Computed values

CrGeO4 (No. 109); GGA-PBEsol (remark: without LO-TO splitting); highest Γ-point phonon frequency: 773 cm^-1
NiNbZrP (No. 11); GGA-PBEsol (remark: without LO-TO splitting); highest Γ-point phonon frequency: 396 cm^-1
In2IrBa (No. 160); PET-MAD-S 1.6 (machine-learned potential) (remark: without LO-TO splitting); highest Γ-point phonon frequency: 168 cm^-1
In4La5Sr (No. 123); GGA-PBEsol (remark: without LO-TO splitting); highest Γ-point phonon frequency: 114 cm^-1